First-principles data

Formula & Space group & Functional & Result \\
\hline
intermetallic CaFe$_{2}$Ni$_{3}$ & No. 191 & DFT (r2SCAN) & magnetization M 1.25 μB/atom \\
NbNi4In & Cmcm & DFT (r2SCAN) & unscreened intraband plasma energy 3.15 eV; lowest principal unscreened plasma frequency 2.31 eV; position of the lowest plasmon resonance 14.22 eV; solar absorptivity of the opaque material 38 %; luminous transmittance of a 10 nm thick film 12 %; bandwidth of hyperbolic dispersion 0.00 eV \\